Calculated properties

reaction Al(EtCp)(CH3)2* → Al(CH3)2* + (EtCp)* on Al-terminated NiAl(100) | harmonic transition-state theory on optB88-vdW//rev-vdW-DF2 (remark: the same calculation in rev-vdW-DF2 missed its lab check on barriers; no saddle, as the path falls straight to the products) | log₁₀(k_−1/s⁻¹), reverse step, per site with θ = 1 for each reacting adsorbate, T = 300 °C: 6.4 | common logarithm of the reaction probability per molecule striking the surface from the gas at 300 °C: 0.0
β-Si₃N₄(0001) surface with OH and NH densities of 6.0 and 6.0 per nm², after 4.0 HCl per nm² were adsorbed, removal of one surface atom as NH3(g), 1.50 nm² cell | HSE06//r²SCAN+rVV10 (remark: not checked against measurements; a rebuilt layer, which a real surface needn't reach; an upper bound; the starting surface has a lower form) | energy of removal at the most favourable site found, using surface ligands where any are needed: 1.55 eV
initially adsorbate-free CoSi₂(111) with an outermost Si-Co-Si trilayer, bearing 16.4 adsorbed N atoms per nm², 1.10 nm² cell | r²SCAN+rVV10 (remark: a rebuilt layer, which a real surface needn't reach; r2SCAN+rVV10's magnetism here may be an artefact) | back bonds broken per computational cell: 53
a free-standing (10-10) film of 6 cation layers cut from α (corundum, R-3c) Al2O3, indexed on a 4.8 × 4.8 × 13.0 Å cell, bare | r²SCAN+rVV10 (remark: not checked against measurements; it may have no barrier to the lower form; only metastable) | E_rel with respect to the lowest minimum located for this film: 7 meV per cation
amorphous oxide with a metal composition of In:Ga:Zn = 1:3:6, O atom (bonded to 1 Ga and 2 Zn; 2.85 Å from the defect) (the lower in coupling of 2 such) at interstitial H (charge -1; as H on metal; nearest metals Zn at 1.6 Å, Zn at 1.9 Å, Zn at 2.7 Å, Ga at 2.9 Å and Zn at 3.3 Å) | HSE06 on r²SCAN geometries (remark: such values missed their lab check; a learned potential made the glass; usually not the lowest form at this charge; includes a lasting rearrangement of the glass; the sign means little, as η is near 1) | C_Q(¹⁷O): -4.44 MHz
Cu(P(CH3)3)Cp adsorbed on Cu(111) | detailed balance with unit sticking on r²SCAN+rVV10//rev-vdW-DF2 (remark: the same calculation in rev-vdW-DF2 missed its lab check on binding energies) | base-10 logarithm of the desorption rate constant in s⁻¹ at 200 °C: -5.5 | base-10 logarithm of the desorption rate constant in s⁻¹ at 300 °C: -1.6 | base-10 logarithm of the desorption rate constant in s⁻¹ at 400 °C: 1.1
fluorinated (110) surface of rutile SnO₂, with terminal and bridging F at 4.7 and 4.7 nm⁻² respectively, etch step *SnF2 + *O + HF(g) + HF(g) → *SnF2-F + *O-H + HF(g) (HF splitting its H-F bond over SnF2 and O, with a second HF as the proton's relay), at a site with one Sn that starts bonded to O at 2.02, O at 2.02, O at 2.03, O at 2.03, F at 2.08 and F at 2.08 Å, 1.29 nm² cell | transition-state theory on r²SCAN+rVV10 (remark: not checked against measurements; sensitive to the slab's thickness; the products lie above the transition state) | log₁₀[k(25 °C)/s⁻¹] for reaction from the adsorbed complex: -6.6 | log₁₀[k(250 °C)/s⁻¹] for reaction from the adsorbed complex: 1.1 | log₁₀[k(600 °C)/s⁻¹] for reaction from the adsorbed complex: 5.1
gaseous Cr(CO)5(N2), name: pentacarbonyl(dinitrogen)chromium | binary-encounter-Bethe (BEB) theory on Hartree-Fock orbitals with an ωB97M-V threshold (remark: not checked against measurements; its ionization threshold is unsure) | total electron impact ionisation cross-section at 8 eV: 0.0172 Å² | total electron impact ionisation cross-section at 10 eV: 0.506 Å² | total electron impact ionisation cross-section at 12 eV: 1.07 Å² | total electron impact ionisation cross-section at 15 eV: 1.81 Å² | total electron impact ionisation cross-section at 20 eV: 3.92 Å² | total electron impact ionisation cross-section at 30 eV: 9.70 Å²
one Sr atom on free-standing graphene with a divacancy whose 4 rim atoms are replaced by N and O in turn | RPBE on r²SCAN+rVV10 geometries (remark: not checked against measurements; leaving the opening costs more) | penetration barrier through the sheet from the landing site: 1.49 eV
one C atom on free-standing monolayer h-BN with a Stone-Wales defect, the relaxed defect's two sides differ, and one is called the upper, where it lands from below | RPBE-D3(0) on r²SCAN+rVV10 geometries (remark: bonds of the sheet break open; the atom heals the defect) | total spin magnetic moment: 2 Bohr magnetons
amorphous Ga-Zn mixed oxide with a molar Ga-to-Zn ratio of 1:1, O atom (neighbours Ga at 1.85 Å (which has 4 O), Ga at 1.85 Å (4 O), Zn at 2.21 Å (4 O), Zn at 2.36 Å (5 O)), defect-free, quenched sample 4 | LAK ΔSCF on r²SCAN geometries (remark: not checked against measurements; a learned potential made the glass) | O 1s XPS binding energy shift vs. the mean over O atoms in the defect-free film: 0.10 eV
SiH₃ on the Si-terminated (111) surface of NiSi₂ precovered with 7.8 Cl/nm², 1.15 nm² cell | rev-vdW-DF2 (remark: the surface itself rearranges; the layer rearranges into a higher form than its reference, and a lower one may exist) | net Bader charge of the adsorbate: 0.29 e | work-function difference between the surface with and without the adsorbate: -0.28 eV | highest harmonic vibrational frequency of the adsorbate: 2216 cm^-1
4H-SiC (P63mc), Ga on Si's site next to a vacancy of C, 4H polytype, charge -1, on the C site with 4 Si at 1.89 Å and the Si site with 4 C at 1.89 to 1.90 Å | r²SCAN (remark: such values missed their lab check) | initial-state ΔE_B(C 1s) w.r.t. perfect crystal (avg. of 2 atoms at r = 2.5 Å from defect center, lower-valued of 2 site types at this r): -0.75 eV | initial-state chemical shift of the carbon 1s binding energy, referenced to the perfect lattice, for the atom with the higher value of 2 distinct kinds lying 2.5 Å from the centre of the defect: -0.45 eV | initial-state ΔE_B(C 1s), defective minus perfect crystal, for a single atom 3.1 Å from the defect centre (lower signed value of 2 site types there): 0.00 eV | initial-state chemical shift of the carbon 1s binding energy, referenced to the perfect lattice, for the atom with the higher value of 2 distinct kinds lying 3.1 Å from the centre of the defect: 0.06 eV | average change in carbon 1s binding energy from its perfect-crystal value for 2 atoms 3.3 Å from the defect center (initial-state approximation): -0.46 eV | initial-state shift in C 1s core-electron binding energy (ΔCEBE) from its perfect-crystal value, for a single atom 3.7 Å from the defect center: -0.01 eV
gaseous HfCp(OMe)2, name: (cyclopentadienyl)dimethoxohafnium | G0W0@ωB97X-D3(BJ)//ωB97X-D3(BJ) (remark: not checked against measurements) | negative of the energy of occupied level 1 relative to vacuum, counted from the highest, degenerate levels grouped: 5.7 eV | negative of the energy of occupied level 2 relative to vacuum, counted from the highest, degenerate levels grouped: 8.9 eV | negative of the energy of occupied level 3 relative to vacuum, counted from the highest, degenerate levels grouped: 9.1 eV | negative of the energy of occupied level 4 relative to vacuum, counted from the highest, degenerate levels grouped: 10.2 eV | negative of the energy of occupied level 5 relative to vacuum, counted from the highest, degenerate levels grouped: 10.5 eV | negative of the energy of occupied level 6 relative to vacuum, counted from the highest, degenerate levels grouped: 10.8 eV
cubic Al₄Sb₃As (P4̄3m), B(As), an ordered alloy, in the growth that favours it most, with chemical potentials relative to the elements of -0.1 eV for B and -1.22 eV for As | r²SCAN+rVV10 with HSE06 band edges (remark: not converged with the cell's size; not checked against measurements) | defect formation energy at the valence band maximum (q = 0): 2.67 eV
bare Ru(0001), band of the Mo-Cl stretch of Cl bonded to Mo (mixed with the Ru-O stretch of O bonded to Mo and Ru; one mode per cell) at the reacting site before the step MoO2Cl* → MoO2* + Cl* (earlier: MoO2Cl2 dissociates at its bond to Cl), 1.0 nm² cell | r²SCAN+rVV10 (remark: such values missed their lab check in r2SCAN+rVV10) | harm. freq.: 402 cm^-1
gas-phase proton-transfer reaction InCl₃ + CH₃CH₂OH → In(CH₃CH₂O)Cl₂ + HCl | collision-limit rate theory on CCSD(T)//ωB97X-D3(BJ) (remark: the same calculation in ωB97M-V missed its lab check on rates; no saddle was found, and the real rate may be far lower) | log10 of an upper bound on the high-pressure-limit rate coefficient in cm³ molecule⁻¹ s⁻¹ at 100 °C: -19.6 | log10 of an upper bound on the high-pressure-limit rate coefficient in cm³ molecule⁻¹ s⁻¹ at 200 °C: -17.6 | log10 of an upper bound on the high-pressure-limit rate coefficient in cm³ molecule⁻¹ s⁻¹ at 300 °C: -16.3 | log10 of an upper bound on the high-pressure-limit rate coefficient in cm³ molecule⁻¹ s⁻¹ at 400 °C: -15.3
GaP(110) clean surface, neutral Mg atom on Ga's site, 1.25 nm² cell | RPBE//r²SCAN+rVV10 (remark: r2SCAN+rVV10 missed its lab check) | segregation energy, 6th atomic layer → first (top) atomic layer (negative = favourable): -0.17 eV | segregation energy from the sixth atomic layer to the second atomic layer, negative if favourable: -0.19 eV | 6th-to-3rd-layer segregation energy, negative when segregation is favoured: -0.02 eV | fourth-layer segregation energy, referenced to the sixth layer, negative if favourable: -0.01 eV
iridium at the coincidence-lattice interface of copper (111) with the nitrogen-terminated (111) face of TiN, one solute atom per 0.66 nm², matched at 4:3 surface cells, rotated by 30°, TiN strained by -2.4% and -2.4% | RPBE (remark: not checked against measurements; an idealized interface, with no sites tried inside the TiN) | E_seg at the most favorable segregation site, relative to a substitutional site in bulk Cu (negative if bound): -0.01 eV
amorphous In-Ga mixed oxide with a molar In-to-Ga ratio of 2:1, Ga atom (bonded to 5 O; 3.74 Å from the defect) at an O vacancy (charge 0; the missing O was bonded to 2 In and 2 Ga; nearest metals In at 1.8 Å, Ga at 1.8 Å, In at 2.1 Å, Ga at 2.3 Å and Ga at 3.7 Å) | LAK on r²SCAN geometries (remark: such values missed their lab check; a learned potential made the glass) | ⁷¹Ga C_Q: 15.6 MHz
amorphous Ga-Zn mixed oxide with a molar Ga-to-Zn ratio of 1:5, Zn atom (bonded to 4 O; 2.08 Å from the defect) at an O vacancy (charge +2; the missing O was bonded to 4 Zn; nearest metals Zn at 2.1 Å, Zn at 2.6 Å, Zn at 2.7 Å, Zn at 2.8 Å and Zn at 3.4 Å) | HSE06 on r²SCAN geometries (remark: such values missed their lab check; a learned potential made the glass) | QCC C_Q for Zn-67: 36.8 MHz
orthorhombic rhodium silicide (Pnma), Hf diffusion by exchange with a vacancy, on Rh's site, paired with a vacancy of Rh, axes b < a < c | PBEsol on r²SCAN geometries (remark: not checked against measurements; may not be converged with the cell's size) | E_b(solute–vacancy), with E_b > 0 for attraction: 0.48 eV
Ti(OH)₃–OTi(OH)₃ + H2O (aqueous Ti–O cleavage, TiO₂ cluster model), 1 further explicit water, in pure water, hydrolysis | ωB97M-V/C-PCM//B3LYP-D4 (remark: this method missed its lab check; includes the metal's uptake of water; the metal may hold too few waters; forms with a further bridge, which can be much lower, were left out) | ΔG_RC relative to isolated reactants (T = 25 °C): 10.9 kJ mol⁻¹ | activation free energy ΔG‡ for breaking the Ti-O bond at 25 °C (referenced to infinitely separated reactants): 38.9 kJ mol⁻¹ | Gibbs free energy of the product complex relative to the separated reactants at 25 °C: 36.0 kJ mol⁻¹
GaN(10-10), with one F on each top Ga and one H on each top N, etch step *GaF + *NH + HF(g) + H2O(g) → *GaF-F + *NH-H + H2O(g) (HF splitting its H-F bond over GaF and NH, with H2O as the proton's relay), 0.99 nm² cell | r²SCAN+rVV10 (remark: the saddle covers only a later part of the step) | Ga-F distance at the transition state (a bond that the reaction forms): 1.94 Å | O-H distance at the transition state (a bond that the reaction forms): 0.97 Å | N-H distance at the transition state (a bond that the reaction forms): 1.23 Å | fluorine–hydrogen separation in the transition state for the bond that breaks: 2.36 Å | oxygen–hydrogen separation in the transition state for the bond that breaks: 1.34 Å | TS imag. freq. (lower limit): 580 cm^-1